Calculated properties

antipolar Pbca phase of HfO2 with 3.12% of anion sites occupied by N and 1.56% of O sites left vacant for charge compensation, epitaxially matched to polar-phase (111) at 0% in-plane biaxial strain, oriented to minimize its own energy, Hf32O61N2 cell
functional: r2SCAN+rVV10
mean Bader charge of Hf: 2.71 e
mean Bader charge of O: -1.37 e
mean Bader charge of N: -1.73 e

polar orthorhombic (Pca21) HfO2 with N on 3.12% of the anion sites and H on 3.12% of the anion sites, stress-free, Hf32O60N2H2 cell
functional: r2SCAN+rVV10
mean Bader charge of Hf: 2.71 e
mean Bader charge of O: -1.37 e
mean Bader charge of N: -1.70 e
mean Bader charge of H: -0.66 e